Calculated properties

An O atom (neighbours Ga at 1.85 Å (which has 4 O), Ga at 1.92 Å (5 O), Zn at 1.93 Å (4 O)) in amorphous InGaZnO4 (defect-free, quenched sample 4, 1 eV broadening, energy scale calibrated to ZnO's measured peak) was studied in LAK with a full core hole on r2SCAN geometries (remark: such values missed their lab check; a learned potential made the glass), where its O K-edge absorption onset at a cross section of 0.25 Mb equals 532.55 eV, its centre of gravity of the oxygen K-edge X-ray absorption spectrum over 528–548 eV equals 538.75 eV, its O K-edge XAS peak position (1st of 2 peaks) equals 535.0 eV and its energy of the 2nd of 2 peaks in the O K-edge XANES equals 540.9 eV. Within LAK with a full core hole on r2SCAN geometries, an O atom (of a hydroxyl; neighbours In at 2.15 Å (which has 6 O), In at 2.24 Å (5 O), In at 2.36 Å (6 O); H at 1.065 Å; 1.06 Å from the defect) at interstitial H (charge +1; as a hydroxyl; nearest metals In at 2.6 Å, In at 2.6 Å, In at 2.7 Å, In at 2.8 Å and In at 2.8 Å) in amorphous In-Zn oxide (In:Zn = 1:1) (1 eV broadening, energy scale calibrated to ZnO's measured peak) (remark: such values missed their lab check; a learned potential made the glass; includes a lasting rearrangement of the glass) is found to have an O K-edge absorption onset at a cross section of 0.25 Mb of 532.48 eV, a centre of gravity of the oxygen K-edge X-ray absorption spectrum over 528–548 eV of 539.44 eV, an O K-edge XAS peak position (1st of 2 peaks) of 533.8 eV and an energy of the 2nd of 2 peaks in the O K-edge XANES of 540.7 eV.